r²SCAN predicts that monoclinic TlFeSe$_{2}$ [#12] has an energy lowering from the trial's own spin structure to the most stable one found, whether collinear or non-collinear of 0.0 meV per magnetic atom, an energy gain of noncollinear order at fixed geometry of 0.0 meV per magnetic atom, a noncollinear stabilization energy relative to the most stable collinear configuration of 0.0 meV per magnetic atom, a noncoplanar energy gain ΔE vs. the lowest collinear or coplanar spin arrangement of 0.0 meV per magnetic atom, a stabilisation of the most favourable collinear or non-collinear magnetic structure with respect to FM of 515 meV per magnetic atom and a magnetisation with non-collinear order allowed of 0.00 T.